Computed values

| formula | space group | case | method | result |
|---|---|---|---|---|
| SnSi2Ge3 | I-4m2 | +2% uniaxial strain along [001], other dimensions held | DFT (r2SCAN) | elastic strain energy 3.420 meV atom⁻¹; longitudinal stress in uniaxial tension (+) or compression (−) 2.474 GPa |
| Ag2ZnSnS4 | I-42m | -0.5% biaxial strain in the (110) plane | DFT-PBEsol | volume per atom 22.1 Å3/atom |
| AgCu5 | P4/mmm | - | HISS | volume per atom 13.0 Å3/atom |
| KScC2O6 | R-3 | - | DFT (r2SCAN) | crystallographic density Dx 2.650 g/cc; mean distance to the closest neighbouring atom 1.512 Å; cell parameter a 5.037 Å; lattice parameter c 17.46 Å; mean Sc-site bond distance (CN = 6) 2.093 Å |